1. aqueous CH2N5⁻, singlet; ligand, in any protonation state: 5-aminotetrazolate: ωB97M-V/SMD//B3LYP-D4 with no outer waters E_HOMO -8.246 eV, lowest virtual orbital energy εL (possibly a diffuse state) 1.527 eV, implicit solvation energy -283.6 kJ/mol, dipole moment about the center of mass 6.86 D
2. aqueous [Hf(OH)2(H2O)6]²⁺, dodecahedral, singlet: ωB97M-V/SMD//B3LYP-D4 with no outer waters E_HOMO -10.858 eV, lowest virtual orbital energy εL (possibly a diffuse state) 0.367 eV, implicit solvation energy -984.5 kJ/mol, dipole moment about the center of mass 13.22 D
3. aqueous [Ti(C5HF6O2)(OH)3(H2O)], distorted octahedral, singlet, ligand bound by 2 carbonyl O; ligand, in any protonation state: hexafluoroacetylacetonate: ωB97M-V/SMD//B3LYP-D4 with no outer waters E_HOMO -9.735 eV, lowest virtual orbital energy εL (possibly a diffuse state) -0.642 eV, implicit solvation energy -87.8 kJ/mol, electric dipole moment (μ) 6.65 D
4. Ni(C6H5O7)(H2O)3⁻ (aq), octahedral, triplet, ligand bound by 1 alcohol OH and 2 carboxyl O, protonated at coordinated alcohol O; ligand, in any protonation state: citrate: ωB97M-V/SMD//B3LYP-D4 with no outer waters E_HOMO -9.549 eV, lowest virtual orbital energy εL (possibly a diffuse state) 0.666 eV, implicit solvation energy -440.1 kJ/mol, dipole moment about the center of mass 22.99 D
5. Al(C6H4O2)2(H2O)2⁻ (aq), octahedral, singlet, ligand bound by 4 phenolic O; ligand, in any protonation state: catecholate: ωB97M-V/SMD//B3LYP-D4 with no outer waters E_HOMO -7.290 eV, lowest virtual orbital energy εL (possibly a diffuse state) 0.642 eV, implicit solvation energy -291.7 kJ/mol, dipole moment about the center of mass 2.34 D
6. SnF3(OH)2(H2O)⁻ (aq), singlet with an octahedral ligand arrangement: ωB97M-V/SMD//B3LYP-D4 with no outer waters E_HOMO -10.979 eV, lowest virtual orbital energy εL (possibly a diffuse state) 0.341 eV, implicit solvation energy -327.3 kJ/mol, dipole moment about the center of mass 10.12 D
7. [Cu(H2O)4]+ in aqueous media, tetrahedral coordination, spin singlet: ωB97M-V/SMD//B3LYP-D4 with no outer waters E_HOMO -8.526 eV, lowest virtual orbital energy εL (possibly a diffuse state) 0.333 eV, implicit solvation energy -285.2 kJ/mol, dipole moment about the center of mass 4.19 D
8. aqueous C4H7NO4, singlet, closed by a hydrogen bond from an acidic OH to another of its oxygens, protonated at amine N and carboxyl O; ligand, in any protonation state: L-aspartate: ωB97M-V/SMD//B3LYP-D4 with no outer waters E_HOMO -10.290 eV, lowest virtual orbital energy εL (possibly a diffuse state) 0.918 eV, implicit solvation energy -193.2 kJ/mol, electric dipole moment (μ) 14.92 D
9. aqueous [SeO2(OH)]⁻, trigonal pyramidal, singlet: ωB97M-V/SMD//B3LYP-D4 with no outer waters E_HOMO -9.383 eV, lowest virtual orbital energy εL (possibly a diffuse state) 1.076 eV, implicit solvation energy -318.4 kJ/mol, dipole moment about the center of mass 7.21 D
10. [Fe(C6H4O2)(H2O)4]+ in aqueous media, octahedral, sextet, ligand bound by 2 phenolic O; ligand, in any protonation state: catecholate: ωB97M-V/SMD//B3LYP-D4 with no outer waters (remark: a ligand is largely a radical, so the oxidation state is only formal) E_HOMO -7.956 eV, lowest virtual orbital energy εL (possibly a diffuse state) -1.573 eV, implicit solvation energy -313.6 kJ/mol, dipole moment about the center of mass 11.04 D
11. C5H5N in an aqueous medium, singlet; ligand, in any protonation state: pyridine: ωB97M-V/SMD//B3LYP-D4 with no outer waters E_HOMO -9.622 eV, lowest virtual orbital energy εL (possibly a diffuse state) 1.202 eV, implicit solvation energy -19.4 kJ/mol, electric dipole moment (μ) 3.32 D
12. aqueous species Ru(C2H7NO)2(H2O)2³⁺, octahedral, doublet, ligand bound by 2 alcohol OH and 2 amine N, protonated at coordinated alcohol O ×2; ligand, in any protonation state: ethanolamine: ωB97M-V/SMD//B3LYP-D4 with no outer waters E_HOMO -10.414 eV, lowest virtual orbital energy εL (possibly a diffuse state) -1.587 eV, implicit solvation energy -1758.6 kJ/mol, dipole moment about the center of mass 3.87 D
13. H2S2O3 in an aqueous medium, singlet, protonated at S and sulfuryl O; ligand, in any protonation state: thiosulfate: ωB97M-V/SMD//B3LYP-D4 with no outer waters E_HOMO -10.627 eV, lowest virtual orbital energy εL (possibly a diffuse state) 0.375 eV, implicit solvation energy -46.6 kJ/mol, electric dipole moment (μ) 5.45 D
14. [Ru(CN)(H2O)5]²⁺ in aqueous solution, octahedral, doublet, ligand bound by 1 C; ligand, in any protonation state: cyanide: ωB97M-V/SMD//B3LYP-D4 with no outer waters E_HOMO -10.321 eV, lowest virtual orbital energy εL (possibly a diffuse state) -1.667 eV, implicit solvation energy -1048.0 kJ/mol, dipole moment about the center of mass 14.93 D
15. aqueous species MoOF(OH)4²⁻, distorted octahedral, S = 1/2: ωB97M-V/SMD//B3LYP-D4 with no outer waters E_HOMO -7.645 eV, lowest virtual orbital energy εL (possibly a diffuse state) 0.952 eV, implicit solvation energy -905.5 kJ/mol, dipole moment about the center of mass 1.96 D
16. aqueous species TeO2F(OH)3²⁻, singlet with an octahedral ligand arrangement: ωB97M-V/SMD//B3LYP-D4 with no outer waters E_HOMO -9.904 eV, lowest virtual orbital energy εL (possibly a diffuse state) 0.323 eV, implicit solvation energy -938.6 kJ/mol, dipole moment about the center of mass 6.13 D